According to PBEsol, cubic RbKPtI6 (F-43m, No. 216) (+1.5% uniaxial strain along [111], other dimensions held) has an energy relative to the unstrained cell of 0.563 meV/atom and a uniaxial stress, positive in tension of 0.322 GPa.

At the PBE level, monoclinic WO3 (P21/c, No. 14) (+1% uniaxial strain along [100]) shows an energy relative to the unstrained cell of 0.249 meV/atom and a uniaxial stress, positive in tension of 1.042 GPa.

According to PET-OMat-S (machine-learned potential), ScNbNi2 (Pm) (+1.2% uniaxial strain along [100]) has an energy relative to the unstrained cell of 0.487 meV/atom and a uniaxial stress, positive in tension of 0.504 GPa.

According to r²SCAN, Ba2ZrTiO6 (P4/mmm) (+1% uniaxial strain along [001]) has an energy relative to the unstrained cell of 0.975 meV/atom and a uniaxial stress, positive in tension of 2.583 GPa.

At the PET-OMAD-S+D3(BJ) (machine-learned potential) level, nitratine (NaNO3) (R-3c, No. 167) (+2.25% shear strain between [0001] and [11-20]) shows an energy relative to the unstrained cell of 0.332 meV/atom and a shear stress of 0.398 GPa.

According to PET-MAD-S 1.6 (machine-learned potential), trigonal ZrSiC2 (P3m1, No. 156) (+2% uniaxial strain along [1-100]) has an energy relative to the unstrained cell of 4.297 meV/atom and a uniaxial stress, positive in tension of 5.053 GPa.

According to MACE-MPA-0 (machine-learned potential), a sheet of GeS (+0.75% biaxial strain in its plane) has an energy relative to the unstrained cell of 0.707 meV/atom and a mean in-plane stress, positive in tension of 0.358 N/m.

According to PBEsol, orthorhombic LiTiWO5 (Amm2, No. 38) (+1.5% uniaxial strain along [001], other dimensions held) has an energy relative to the unstrained cell of 1.178 meV/atom and a uniaxial stress, positive in tension of 2.683 GPa.

According to rev-vdW-DF2, trigonal GeBi2Sb2Te7 (P-3m1, No. 164) (-3% uniaxial strain along [11-20]) has an energy relative to the unstrained cell of 5.293 meV/atom and a uniaxial stress, positive in tension of -1.724 GPa.

At the PBEsol level, Ga7As6Sb (I-4m2) (+1.6% biaxial strain in the (001) plane, other dimensions held) shows an energy relative to the unstrained cell of 5.038 meV/atom and a mean in-plane stress, positive in tension of 2.216 GPa.

At the GFN1-xTB (tight binding) level, CoNi3Si4 (Pm) (+3% biaxial strain in the (010) plane) shows an energy relative to the unstrained cell of 7.615 meV/atom and a mean in-plane stress, positive in tension of 3.166 GPa.

At the PBE level, trigonal Na2SO (P31m, No. 157) (-1% biaxial strain in the (0001) plane) shows an energy relative to the unstrained cell of 0.890 meV/atom and a mean in-plane stress, positive in tension of -0.684 GPa.

According to r²SCAN, monoclinic ordered Si0.5Ge2.5N4 (Pm, No. 6) (-0.8% biaxial strain in the (001) plane) has an energy relative to the unstrained cell of 2.014 meV/atom and a mean in-plane stress, positive in tension of -3.149 GPa.

According to GFN1-xTB (tight binding), orthorhombic HfTi4C2N3 (Imm2, No. 44) (+2% biaxial strain in the (001) plane) has an energy relative to the unstrained cell of 10.65 meV/atom and a mean in-plane stress, positive in tension of 8.093 GPa.

At the CHGNet 0.3.0 (machine-learned potential) level, LiBO2 (P21/c) (-0.75% uniaxial strain along [001]) (remark: doubtful: it relaxed to a cell whose proportions differ from the given one's by over 8%) shows an energy relative to the unstrained cell of 0.028 meV/atom and a uniaxial stress, positive in tension of -0.139 GPa.

According to PBE, monoclinic ordered InP0.6As0.4 (Cm, No. 8) (-0.5% uniaxial strain along [001]) has an energy relative to the unstrained cell of 0.192 meV/atom and a uniaxial stress, positive in tension of -0.447 GPa.

At the PBEsol level, hexagonal ordered Al0.75In0.25N (P63mc, No. 186) (+3% biaxial strain in the (0001) plane) shows an energy relative to the unstrained cell of 22.92 meV/atom and a mean in-plane stress, positive in tension of 10.21 GPa.

According to PET-MAD-S 1.6 (machine-learned potential), monoclinic ordered LiGaSe1.5S0.5 (Cm, No. 8) (+1% biaxial strain in the (001) plane) has an energy relative to the unstrained cell of 0.827 meV/atom and a mean in-plane stress, positive in tension of 0.569 GPa.

According to SevenNet-l3i5 (machine-learned potential), CsPbCl2Br perovskite (P4/mmm, No. 123) (-3% uniaxial strain along [100], other dimensions held) has an energy relative to the unstrained cell of 5.519 meV/atom and a uniaxial stress, positive in tension of -1.571 GPa.

At the r²SCAN+rVV10 level, trigonal PbSiC2 (P3m1, No. 156) (-1.5% biaxial strain in the (10-10) plane) shows an energy relative to the unstrained cell of 7.355 meV/atom and a mean in-plane stress, positive in tension of -5.766 GPa.

At the PBE level, a sheet of GeSb2Te4 (+2% biaxial strain in its plane) shows an energy relative to the unstrained cell of 5.332 meV/atom and a mean in-plane stress, positive in tension of 2.007 N/m.

According to PET-OMAD-S (machine-learned potential), wurtzite-derived MgGeN2 (-1.5% biaxial strain in the (001) plane) has an energy relative to the unstrained cell of 5.520 meV/atom and a mean in-plane stress, positive in tension of -5.122 GPa.

According to GFN1-xTB (tight binding), Cu (+0.8% biaxial strain in the (001) plane) has an energy relative to the unstrained cell of 0.112 meV/atom and a mean in-plane stress, positive in tension of 0.243 GPa.

According to MACE-MPA-0 (machine-learned potential), orthorhombic ordered Ga0.5Al0.25In0.25As0.75Sb0.25 (Pmm2, No. 25) (-4.5% biaxial strain in the (010) plane, other dimensions held) has an energy relative to the unstrained cell of 47.52 meV/atom and a mean in-plane stress, positive in tension of -7.112 GPa.